## Hf2Cr3Si (P6_3/mmc, hexagonal), Zr_{Hf}, 1 in 12
HSE12s results
density of states within about 0.4 eV of the Fermi level: 0.660 states/eV per atom